crystal & system & method & remark & C 1s core ionization energy (relative to the vacuum level of the surface with no adsorbate, calibrated using one experimental peak) [eV] \\
\hline
α-cristobalite SiO$_2$(101) slab with single (Q3) silanols at a coverage of 4.9 nm⁻² & C atom (in C3H8O2V; bonded to H, O and 2 C) of the adsorbed product of the step O-VO(OiPr)2* → O-VHO(OiPr)* + Me2C=O (earlier: VO(OiPr)3 binds at O-H and loses OiPr as iPrOH), coverage 0.61 × 10¹⁴ cm⁻² & HSE06 ΔSCF on r2SCAN+rVV10 geometries & its lab check passed, but had no case like this; the product may have lower forms & 292.25 \\
clean m-HfO$_2$($\bar{1}$11) & C atom (bonded to O and Co; one of 5 alike) of intact adsorbed dicobalt hexacarbonyl tert-butylacetylene, coverage 0.76 × 10¹⁴ cm⁻² & PBEsol ΔSCF on r2SCAN+rVV10 geometries & its lab check passed, but had no case like this; at best metastable, as a reacted form is lower; less sure, as electrons probably drifted into a level that the hole pulls down & 292.20 \\
bare anatase TiO2(101) & C atom (bonded to 2 H, C and Ga; one of 3 alike) of intact adsorbed GaEt3, coverage 0.86 per nm² & PBEsol ΔSCF on r2SCAN+rVV10 geometries & its lab check passed, but had no case like this & 288.55 \\
hydroxyl-covered (0001) face of alpha-Al$_2$O$_3$ bearing 15.3 bridged OH groups per square nanometre & C atom (in a molecule with no bond to the surface; bonded to 2 H, N and C) of intact adsorbed (3-aminopropyl)triethoxysilane, coverage 0.73 × 10¹⁴ cm⁻² & PBEsol ΔSCF on r2SCAN+rVV10 geometries & its lab check passed, but had no case like this & 290.66 \\